| compound | space group | case | functional | remark | substitution energy [eV] |
|---|---|---|---|---|---|
| orthorhombic MgCu2SiSe4 | Pmn21, orthorhombic | C_Se defect (site 3 of 3), site fraction 1/16 | HSE06 | doubtful: it includes the strain energy of another functional's geometry | 4.61 |